Calculated properties

Calculations on a (10-10)-oriented surface of ScAgSe2 (P-3m1, No. 164) (film 6.7 angstroms in thickness) with MVS yield an IP of 5.94 eV.
With PBEsol, we obtain for the (110) surface of PbHfO3 (C2/m) (11.2 Å film) an IP of 5.05 eV.
With r2SCAN, we obtain for a (11-20)-oriented surface of YAlCO (P63mc, No. 186) (film 6.9 angstroms in thickness) an IP of 3.53 eV.
Calculations on a (100)-oriented surface of ordered Mg0.5Zn0.5Te (Pnma, No. 62) (film 11.2 angstroms in thickness) with HSE06 yield an IP of 6.02 eV.